Computed values

Compound  System  Functional  Remark  Net s spin on the atom (in its PAW sphere) [electrons]
a-InGaZnO4 (cooling rate 3 K/ps)  H atom (neighbours In at 1.77 Å (which has 3 O), Ga at 1.94 Å (4 O); nearest O at 2.30 and 2.65 Å) at an O vacancy holding one H (charge 0; as H on metal; the missing O was bonded to 3 In; nearest metals In at 2.1 Å, In at 2.1 Å, In at 2.2 Å, Zn at 2.9 Å and Ga at 3.5 Å)  LAK on r2SCAN geometries  a learned potential made the glass; it may ionize in a larger cell; this form is never the stable one in HSE06  0.027